r²SCAN+rVV10 predicts that amorphous In<sub>0.64</sub>Zn<sub>0.23</sub>W<sub>0.13</sub>O<sub>1.58</sub> (remark: a learned potential made the glass) has a harmonic phonon specific heat at 500 K of 0.423 J/(g K) and a harmonic phonon specific heat at 600 K of 0.436 J/(g K).